{"compound": "thortveitite-type scandium digermanate", "system": "point defect Cu_Ge, x_Cu = 25%", "method": "hybrid DFT (HSE06)", "calculated largest gap near EF [eV]": 3.881, "calculated energy gap between occupied and unoccupied states [eV]": 1.743, "net μ_spin per cell [μB]": 3, "largest single-site spin moment (m_max) [μB]": 1.133}